DFT results

Ba₂Sc₂P₂O in I4/mmm, #139 | r²SCAN+rVV10 | layer thickness between outermost atomic planes: 6.22 Å | lattice strain on going from bulk to free-standing monolayer: 0.0 % | layer-to-layer distance in the crystal: 10.49 Å | closest interlayer contact distance: 5.07 Å
Sn3TeSeS in P21/m | r²SCAN+rVV10 | layer thickness between outermost atomic planes: 7.57 Å | layer-to-layer distance in the crystal: 8.21 Å | closest interlayer contact distance: 3.46 Å
NiTe2Se2 in C2/m | r²SCAN+rVV10 | layer thickness between outermost atomic planes: 3.53 Å | layer-to-layer distance in the crystal: 6.43 Å | closest interlayer contact distance: 3.80 Å
Ba₂NiP in R3m, #160 | r²SCAN+rVV10 | layer thickness between outermost atomic planes: 4.12 Å | lattice strain on going from bulk to free-standing monolayer: 0.5 % | layer-to-layer distance in the crystal: 8.66 Å | closest interlayer contact distance: 5.04 Å
GaTaBr₆ in C2/m, #12 | r²SCAN+rVV10 | layer thickness between outermost atomic planes: 3.56 Å | layer-to-layer distance in the crystal: 5.54 Å | closest interlayer contact distance: 3.78 Å
Cu₂TiS₃ in P2₁/m, #11 | r²SCAN+rVV10 | layer thickness between outermost atomic planes: 3.10 Å | layer-to-layer distance in the crystal: 5.75 Å | closest interlayer contact distance: 3.48 Å
CaBi₂O(BO₃)₂ in Pnma, #62 | r²SCAN+rVV10 | layer thickness between outermost atomic planes: 3.91 Å | layer-to-layer distance in the crystal: 6.23 Å | closest interlayer contact distance: 2.86 Å
Pb₃Bi₂Se₂S₄ in R-3m, #166 | r²SCAN+rVV10 | layer thickness between outermost atomic planes: 17.17 Å | lattice strain on going from bulk to free-standing monolayer: -0.2 % | layer-to-layer distance in the crystal: 19.95 Å | closest interlayer contact distance: 3.69 Å
Ba₂Au in C2/m, #12 | r²SCAN+rVV10 | layer thickness between outermost atomic planes: 3.80 Å | layer-to-layer distance in the crystal: 7.53 Å | closest interlayer contact distance: 4.46 Å
Ga2AlTe3 in C2/m | r²SCAN+rVV10 | layer thickness between outermost atomic planes: 5.48 Å | layer-to-layer distance in the crystal: 7.70 Å | closest interlayer contact distance: 4.05 Å
CuSbS₃ in R-3, #148 | r²SCAN+rVV10 | layer thickness between outermost atomic planes: 3.02 Å | lattice strain on going from bulk to free-standing monolayer: 0.0 % | layer-to-layer distance in the crystal: 6.05 Å | closest interlayer contact distance: 3.66 Å
BaSrRhZn in R3m, #160 | r²SCAN+rVV10 | layer thickness between outermost atomic planes: 4.00 Å | lattice strain on going from bulk to free-standing monolayer: 0.7 % | layer-to-layer distance in the crystal: 8.20 Å | closest interlayer contact distance: 4.81 Å
MgSc₂I₆ in C2/m, #12 | r²SCAN+rVV10 | layer thickness between outermost atomic planes: 4.08 Å | lattice strain on going from bulk to free-standing monolayer: 0.0 % | layer-to-layer distance in the crystal: 7.08 Å | closest interlayer contact distance: 4.16 Å
In2Te2S in C2/m | r²SCAN+rVV10 | layer thickness between outermost atomic planes: 4.79 Å | layer-to-layer distance in the crystal: 6.77 Å | closest interlayer contact distance: 3.16 Å
MgSe2O6F2 in P-3 | r²SCAN+rVV10 | layer thickness between outermost atomic planes: 6.53 Å | lattice strain on going from bulk to free-standing monolayer: -0.3 % | layer-to-layer distance in the crystal: 6.78 Å | closest interlayer contact distance: 2.99 Å
NiHfTe2 in Cmce | r²SCAN+rVV10 | layer thickness between outermost atomic planes: 4.67 Å | layer-to-layer distance in the crystal: 7.38 Å | closest interlayer contact distance: 3.97 Å
Ni11Ge2Se4 in P4mm | r²SCAN+rVV10 | layer thickness between outermost atomic planes: 15.53 Å | lattice strain on going from bulk to free-standing monolayer: 0.0 % | layer-to-layer distance in the crystal: 18.10 Å | closest interlayer contact distance: 3.60 Å
VCl₂ in P-3m1, #164 | r²SCAN+U+rVV10 | layer thickness between outermost atomic planes: 2.79 Å | lattice strain on going from bulk to free-standing monolayer: 0.0 % | layer-to-layer distance in the crystal: 5.80 Å | closest interlayer contact distance: 3.64 Å
ZrTeS in P63mc | r²SCAN+rVV10 | layer thickness between outermost atomic planes: 3.18 Å | lattice strain on going from bulk to free-standing monolayer: 0.0 % | layer-to-layer distance in the crystal: 6.42 Å | closest interlayer contact distance: 3.92 Å
InAsSe in Pnma, #62 | r²SCAN+rVV10 | layer thickness between outermost atomic planes: 3.49 Å | layer-to-layer distance in the crystal: 5.50 Å | closest interlayer contact distance: 3.58 Å
NbF₄ in I4/mmm, #139 | r²SCAN+rVV10 | layer thickness between outermost atomic planes: 3.72 Å | lattice strain on going from bulk to free-standing monolayer: 0.5 % | layer-to-layer distance in the crystal: 3.91 Å | closest interlayer contact distance: 2.89 Å
SrSbS₂F in P4/nmm, #129 | r²SCAN+rVV10 | layer thickness between outermost atomic planes: 10.40 Å | lattice strain on going from bulk to free-standing monolayer: 0.0 % | layer-to-layer distance in the crystal: 13.76 Å | closest interlayer contact distance: 3.45 Å
AgFe₂Br₆Cl₂ in P-1, #2 | r²SCAN+U+rVV10 | layer thickness between outermost atomic planes: 9.10 Å | layer-to-layer distance in the crystal: 9.15 Å | closest interlayer contact distance: 3.64 Å
NbNi2TeSe2 in P21/m | r²SCAN+rVV10 | layer thickness between outermost atomic planes: 3.94 Å | layer-to-layer distance in the crystal: 6.63 Å | closest interlayer contact distance: 3.67 Å